Simulation summary

Formula, Symmetry, Case, Method, Average volume per atom [Å3/atom]
Cu4As6N12O, I-43m, at 6 GPa, r²SCAN, 12
C6Br6, P21/c, -, r2SCAN+rVV10, 21